First-principles data

1. Rb3Tl4Cl8 in C2/m: r2SCAN+rVV10 occupied Cl 3p band center relative to the valence band maximum -2.43 eV
2. Y4PtTeS2 in P2/m: HSE06 calculated energy gap 0.0 eV
3. Ba3MnHf2O9 in P-3m1: r2SCAN+U ΔH_f -3.3 eV/atom
4. Ti2CrB2 in P4/mbm: r2SCAN average Ti Bader charge 1.42 e, average Cr Bader charge 0.06 e, average B Bader charge -1.45 e
5. Na2FeGeCl6 in P1: r2SCAN+U convex hull distance ΔE_hull 50 meV per atom, crystal density 2.71 g cm⁻³
6. AgHg2I5 in P1: r2SCAN+rVV10 4d orbital population per Ag atom (occupied states) 9.9, occupied Ag 4d band center relative to the valence band maximum -2.63 eV, 5d orbital population per Hg atom (occupied states) 10, occupied Hg 5d band center relative to the valence band maximum -6.31 eV, 5p orbital population per I atom (occupied states) 5.4, occupied I 5p band center relative to the valence band maximum -1.66 eV
7. TaFeCo in Imma: r2SCAN ρλ figure of merit along the worst transport axis 10.4 ×10⁻¹⁶ Ω m², current spin polarisation P 37 %
8. C28H18N4O2 in P-1: r2SCAN+rVV10 2p orbital population per N atom (occupied states) 3.5, occupied N 2p band center relative to the valence band maximum -3.90 eV
9. MgHf2Ag in P4mm: r2SCAN Bader volume averaged over Mg sites 7.5 Å^3, Bader volume averaged over Hf sites 23.1 Å^3, Bader volume averaged over Ag sites 27.3 Å^3
10. K2HgF6 in P-3m1: r2SCAN V/N 16 Å³ per atom
11. Sc3Zn4Ge4 in C2/m: r2SCAN V/N 17 Å³ per atom
12. W2Fe5SiB2 in P4/mbm: r2SCAN Fermi-level density of states g(E_F) in the presence of SOC 0.58 per eV per atom, spin-orbit-corrected cohesive energy E_coh 5.68 eV/atom